First-principles data

r2SCAN+rVV10 run on bilayer of α-In2Se3-type Ga2S3 (fourfold side up) on α-In2Se3-type Ga2S3 (fourfold side down) with its upper layer shifted 5/6 of the cell's long diagonal from AbBcA AbCcA stacking, sites lettered from the bottom, anions in capitals, AbBcA BcAaB is at 1/3 (remark: not checked against measurements) finished: energy relative to AbBcA BcAaB stacking = 43.74 meV per unit cell, interlayer separation measured between the facing planes of atoms = 3.454 Å
r²SCAN run on amorphous phase of InGaZnO4 (3 K/ps quench), O atom (bonded to 2 In, 1 Ga and 1 Zn; 3.23 Å from the defect) at an O vacancy (charge +2; the missing O was bonded to 3 In; nearest metals In at 2.3 Å, In at 2.6 Å, In at 2.7 Å, Ga at 2.8 Å and Ga at 3.1 Å) (remark: such values missed their lab check; a learned potential made the glass) finished: C_Q (e²qQ/h) of ¹⁷O = 2.77 MHz, EFG tensor asymmetry = 0.68
CCSD(T)//ωB97X-D3(BJ) run on the gas-phase oxidative addition PtCl2(CO)2 + HCl → PtHCl3(CO)2 (remark: the same calculation in ωB97M-V missed its lab check on transition metals' reaction enthalpies) finished: molar reaction enthalpy Δ_rH at T = 298 K = 111.0 kJ/mol
PBEsol run on silicon (001) (clean, 2x1 reconstruction), band of the As-H stretch of AsH2 bonded to Ge (the higher in wavenumber of 2 such; one mode per cell) at the reacting site after the step AsH3(g) → AsH2* + H* (at neighbouring atoms of two dimers in one row (bare Ge and bare Ge)), cell area 2.4 nm² (remark: not checked against measurements; the product may have lower forms) finished: IR intensity per cell from the dynamic dipole normal to the surface = 2.1 km/mol
r²SCAN run on a-In–Ga–Zn–O with cation ratio In:Ga:Zn = 1:1:2, O atom (bonded to 1 In and 3 Zn; 2.71 Å from the defect) at interstitial H (charge -1; as H on metal; nearest metals Zn at 1.7 Å, In at 2.1 Å, Zn at 2.3 Å, Ga at 2.6 Å and In at 3.2 Å) (remark: not checked against measurements; a learned potential made the glass; usually not the lowest form at this charge; without the cell's charged background, about 0.2 eV higher per unit of positive charge; with the core hole its sign may differ) finished: initial-state chemical shift of the O 1s binding energy from its mean in the defect-free film = -0.76 eV, initial-state ΔBE(O 1s) vs. the same atom without the defect = -0.40 eV
ωB97M-V/SMD//B3LYP-D4 run on aqueous oxidation of the Si-Si bond of Si(OH)-Si under the dimer of a nine-atom cage cut from Si(100) and capped with H (a cluster model of silicon) by H2O2, 3 additional explicit water molecules, 1 M etchant, stepwise oxidation (remark: this method missed its lab check; the change with temperature is unreliable) finished: activation free energy at 80 °C (largest rise from the reactants or any earlier minimum) = 102.1 kJ/mol, log10 of the Eyring rate constant per bond (s⁻¹) at 80 °C and 1 M etchant = -2.2
r2SCAN+rVV10 run on bare monoclinic HfO2(-111), gain peak (mostly the rock of CH3 bonded to N; the highest in wavenumber of 3 such) in the infrared difference spectrum (after less before, reacting groups only, field normal to the surface, 20 cm-1 line width) of the step SiMe3(NMe2) → SiMe3* + NMe2*, 1.3 nm² cell (remark: not checked against measurements; the product may have lower forms) finished: per-cell gain in infrared absorption intensity, given as that of one equally tall line = 5.8 km/mol
transition-state theory on rev-vdW-DF2//r2SCAN+rVV10 run on pristine TiN(100), reaction HfCl4 → HfCl3* + Cl* at a full inhibitor layer of pyridine (bound by pyridine → C5H4N* + ½ H2; 4.5 per nm²), less one molecule per cell,, A = 1.78 nm², P = 10 Pa (remark: not checked against measurements; an unconfirmed saddle; other bonds change too; with estimated vibrations) finished: Arrhenius activation energy of the surface reaction starting from the adsorbed state at 250 °C = 0.86 eV, log10 k_fwd (k_fwd in s⁻¹, adsorbed reactant) at 250 °C = 4.8, log10 of the backward rate constant (s⁻¹) at 250 °C = 6.0, log₁₀ of the forward reaction rate per surface site (s⁻¹) at 250 °C, back reaction ignored = -2.6